Zr-Mn compound Zr<sub>5</sub>Mn<sub>3</sub> (P4/mmm) by PBEsol → density of states within about 0.2 eV of the Fermi level 1.253 states/eV per atom
ordered Mg<sub>0.5</sub>Hg<sub>0.5</sub>SnSe<sub>2</sub> (Imma), Imma-type order, 62% pairs of dissimilar atoms by r2SCAN → density of states within about 0.4 eV of the Fermi level 0.231 states/eV per atom, energy relative to the P2/m order 12.91 meV/atom